Simulation summary

At the transition-state theory on HSE06-D3(BJ)//r²SCAN+rVV10 level, the reaction Ru(chd)(CO)3 → C9H7O3Ru* + H* (by C-H scission; Ru(chd)(CO)3 = tricarbonyl(1,3-cyclohexadiene)ruthenium) on Cu2O(100) with a bridging OH density of 5.6 nm⁻², as a model of the native oxide on Cu (at a gas pressure of 10 Pa, in a 1.43 nm² simulation cell) (remark: r2SCAN+rVV10 missed its lab check on sticking probabilities; a lower path may exist; with estimated vibrations) shows a log10 of the surface reaction rate constant relative to the adsorbed state, k in s⁻¹, T = 250 °C of -8.2.
According to transition-state theory on optB88-vdW//r²SCAN+rVV10, the reaction [C3H7O]* + Mo(CO)6 → [C3H7O]Mo(CO)5* + CO at a full inhibitor layer of isopropanol (bound by iPrOH → C3H7O* + ½ H2; 4.0 per nm²) on clean W(110) surface (at a gas pressure of 10 Pa, in a 1.48 nm² simulation cell) (remark: not checked against measurements; from a constrained structure, not a true saddle; the top may be a constrained point on the way into the layer; with estimated vibrations) has a log10 of the surface reaction rate constant relative to the adsorbed state, k in s⁻¹, T = 250 °C of -9.4.
At the transition-state theory on rev-vdW-DF2//r²SCAN+rVV10 level, the reaction AlMe2(OiPr) → AlMe(OiPr)* + Me* (AlMe2(OiPr) = isopropoxodimethylaluminium) at a full inhibitor layer of acetylacetone (enol) (bound by Hacac → C5H7O2* + ½ H2; 2.7 per nm²) on clean Cu(111) surface (at a gas pressure of 10 Pa, in a 1.48 nm² simulation cell) (remark: not checked against measurements; from a constrained structure, not a true saddle; the inhibitors move aside, over an unknown barrier; the top may be a constrained point on the way into the layer; with estimated vibrations) shows a log10 of the surface reaction rate constant relative to the adsorbed state, k in s⁻¹, T = 250 °C of 0.7.
According to transition-state theory on rev-vdW-DF2//r²SCAN+rVV10, the reaction O-[C3H7Cl2Si]* + MoO2Cl2 → O-MoOCl2(O[C3H7Cl2Si])* at a full inhibitor layer of trichloro(propyl)silane (bound by Si(nPr)Cl3 + H* → SiC3H7Cl2* + HCl; 2.7 per nm²) on amorphous Al2O3 with 7.2 OH per nm² (1.11 nm² cell, gas at 10 Pa) (remark: not checked against measurements; an unconfirmed saddle; one patch of a glass that a learned potential made; the slab has a lower form; with estimated vibrations) has a log10 of the surface reaction rate constant relative to the adsorbed state, k in s⁻¹, T = 400 °C of 3.4.
At the transition-state theory on optB88-vdW//r²SCAN+rVV10 level, the reaction [C5H7O2]* + MoCl5 → Cl* + [C5H7O2]MoCl4* at a full inhibitor layer of acetylacetone (enol) (bound by Hacac + OH* → C5H7O2* + H2O; 3.3 per nm²), less one molecule per cell, on amorphous HfO2 with 6.7 OH per nm² (1.19 nm² cell, gas at 10 Pa) (remark: not checked against measurements; its electronic state is in doubt; one patch of a glass that a learned potential made; with estimated vibrations) shows a log10 of the surface reaction rate constant relative to the adsorbed state, k in s⁻¹, T = 400 °C of 5.0.
According to transition-state theory on rev-vdW-DF2//r²SCAN+rVV10, the reaction [C5H14NSi]* + Ru(EtCp)2 → EtCp* + [C5H14NSi]Ru(EtCp)* (Ru(EtCp)2 = bis(ethylcyclopentadienyl)ruthenium) at a full inhibitor layer of (dimethylamino)trimethylsilane (bound by SiMe3(NMe2) → SiC5H14N* + ½ H2; 2.0 per nm²) on bare Mo(110) (1.54 nm² cell, gas at 10 Pa) (remark: not checked against measurements; from a constrained structure, not a true saddle; with estimated vibrations) has a log10 of the surface reaction rate constant relative to the adsorbed state, k in s⁻¹, T = 250 °C of -27.7.
At the transition-state theory on optB88-vdW//r²SCAN+rVV10 level, the reaction Mo(NMe2)4 → Mo(NMe2)3* + NMe2* (Mo(NMe2)4 = tetrakis(dimethylamido)molybdenum) on clean TiN(100) (at a gas pressure of 10 Pa, in a 1.16 nm² simulation cell) (remark: r2SCAN+rVV10 missed its lab check on sticking probabilities; a higher saddle may lie on the way; a structure isn't fully relaxed; crowded by its periodic images; the path was followed in a higher electronic state; with estimated vibrations) shows a log10 of the surface reaction rate constant relative to the adsorbed state, k in s⁻¹, T = 250 °C of 5.5.
According to transition-state theory on HSE06-D3(BJ)//r²SCAN+rVV10, the reaction NH2* + Hacac → acac* + NH3 (Hacac = acetylacetone (enol)) on AlN(0001) with three NH2 and one NH3 per four surface Al atoms (at a gas pressure of 10 Pa, in a 1.00 nm² simulation cell) (remark: r2SCAN+rVV10 missed its lab check on sticking probabilities; an upper limit; from a constrained structure, not a true saddle; the polar slab has an unscreened field; with estimated vibrations) has a log10 of the surface reaction rate constant relative to the adsorbed state, k in s⁻¹, T = 250 °C of -24.0.
According to transition-state theory on optB88-vdW//r²SCAN+rVV10, the reaction [C4H9S]* + Hf(NO3)4 → NO3* + [C4H9S]Hf(NO3)3 at a full inhibitor layer of butanethiol (bound by BuSH → C4H9S* + ½ H2; 5.7 per nm²) on bare Ru(0001) (1.57 nm² cell, gas at 10 Pa) (remark: not checked against measurements; from a constrained structure, not a true saddle; the adsorbed precursor is ionized, so this holds only at about one per cell; with estimated vibrations) has a log10 of the surface reaction rate constant relative to the adsorbed state, k in s⁻¹, T = 250 °C of -27.1.
According to transition-state theory on HSE06-D3(BJ)//r²SCAN+rVV10, the reaction O-[C3H9Si]* + RuCpEt(CO)2 → O-Ru(C5H5)(CO)2* + [C3H9Si]Et (RuCpEt(CO)2 = dicarbonyl(cyclopentadienyl)(ethyl)ruthenium) at a full inhibitor layer of (dimethylamino)trimethylsilane (bound by SiMe3(NMe2) + H* → SiC3H9* + C2H7N; 2.8 per nm²) on a-SiO2 with a surface OH coverage of 4.1 per nm² (at a gas pressure of 10 Pa, in a 1.45 nm² simulation cell) (remark: not checked against measurements; from a constrained structure, not a true saddle; one patch of a glass that a learned potential made; the slab has a lower form; with estimated vibrations) has a log10 of the surface reaction rate constant relative to the adsorbed state, k in s⁻¹, T = 250 °C of -25.7.
At the transition-state theory on HSE06-D3(BJ)//r²SCAN+rVV10 level, the reaction [C6H5N]H* + Hf(NMe2)4 → [C6H5N]Hf(NMe2)3* + HNMe2 (Hf(NMe2)4 = tetrakis(dimethylamido)hafnium) at a full inhibitor layer of aniline (bound by aniline + OH* → C6H6N* + H2O; 2.7 per nm²), less one molecule per cell, on amorphous TiO2 with 4.1 OH per nm² (1.46 nm² cell, gas at 10 Pa) (remark: not checked against measurements; one patch of a glass that a learned potential made; with estimated vibrations) shows a log10 of the surface reaction rate constant relative to the adsorbed state, k in s⁻¹, T = 250 °C of -2.4.
At the transition-state theory on rev-vdW-DF2//r²SCAN+rVV10 level, the reaction O-H* + Ru(C6H6)(chd) → O-Ru(chd)(C6H6·H)* (Ru(C6H6)(chd) = (benzene)(1,3-cyclohexadiene)ruthenium) on amorphous MoO3, OH coverage 4.1 nm⁻² (native MoOx model) (at a gas pressure of 10 Pa, in a 1.46 nm² simulation cell) (remark: this method missed its lab check on sticking probabilities; a lower path may exist; from a constrained structure, not a true saddle; its electronic state is in doubt; one patch of a glass that a learned potential made; with estimated vibrations) shows a log10 of the surface reaction rate constant relative to the adsorbed state, k in s⁻¹, T = 250 °C of -7.4.
At the transition-state theory on rev-vdW-DF2//r²SCAN+rVV10 level, the reaction [C2H3O2]* + MoOF4 → F* + [C2H3O2]MoOF3 at a full inhibitor layer of acetic acid (bound by AcOH + NH2* → C2H3O2* + NH3; 4.3 per nm²) on amorphous Si3N4 film surface with NH2 and NH site densities of 4.3 and 4.3 nm⁻², respectively (at a gas pressure of 10 Pa, in a 1.16 nm² simulation cell) (remark: not checked against measurements; a higher saddle may lie on the way; an unconfirmed saddle; its edge-sharing tetrahedra may be unusually reactive; one patch of a glass that a learned potential made; the slab has a lower form; with estimated vibrations) shows a log10 of the surface reaction rate constant relative to the adsorbed state, k in s⁻¹, T = 400 °C of -0.5.
According to transition-state theory on ωB97M-V//r²SCAN+rVV10, the reaction Hf(OtBu)4 → Hf(OtBu)3* + OtBu* (Hf(OtBu)4 = tetrakis(tert-butoxo)hafnium) on hydroxylated m-ZrO2(-111) with 4.5 bridging OH/nm² (at a gas pressure of 10 Pa, in a 1.33 nm² simulation cell) (remark: r2SCAN+rVV10 missed its lab check on sticking probabilities; a lower path may exist; crowded by its periodic images; includes a rearrangement of the surface; the saddle may be that of another motion; with estimated vibrations) has a log10 of the surface reaction rate constant relative to the adsorbed state, k in s⁻¹, T = 250 °C of 3.5.
At the transition-state theory on rev-vdW-DF2//r²SCAN+rVV10 level, the reaction Hacac → C5H7O2* + H* (by C-H scission, with further changes of bonds; Hacac = acetylacetone (enol)) on bare Pt(111) (1.07 nm² cell, gas at 10 Pa) (remark: this method missed its lab check on sticking probabilities; its electronic state is in doubt; with estimated vibrations) shows a log10 of the surface reaction rate constant relative to the adsorbed state, k in s⁻¹, T = 250 °C of 7.2.
According to transition-state theory on optB88-vdW//r²SCAN+rVV10, the reaction [C4H7O]* + Ru(EtCp)2 → EtCp* + [C4H7O]Ru(EtCp)* (Ru(EtCp)2 = bis(ethylcyclopentadienyl)ruthenium) at a full inhibitor layer of butanal (bound by butanal → C4H7O* + ½ H2; 6.1 per nm²), less one molecule per cell, on bare Co(0001) (1.47 nm² cell, gas at 10 Pa) (remark: not checked against measurements; a structure isn't fully relaxed; from a constrained structure, not a true saddle; the reference layer relaxed to a lower form; with estimated vibrations) has a log10 of the surface reaction rate constant relative to the adsorbed state, k in s⁻¹, T = 250 °C of -44.4.